[GW (G₀W₀@r2SCAN)] chalcopyrite GaAs0.5Sb0.5(110) surface, 6.3-Å-thick slab: calculated E_g^dir = 1.433 eV; vs experimental value: bulk GaAs0.5Sb0.5 (alloy, F-43m): band gap = 0.81 eV
[rMS-RPBEl] palladium phosphide sulfide (PdPS) in #198, (001) facet, 14.5-Å-thick slab (remark: doubtful: it includes the strain energy of another functional's geometry): γ_surf = 0.20 J/m^2
[GAM] AgCu2Al(001) surface in #59, 14.0-Å-thick slab: DOS within ~0.2 eV of E_F = 0.283 states/eV per atom
[DFT (PBEsol)] actinium oxybromide (AcOBr) in #129: static ε_r = 13.5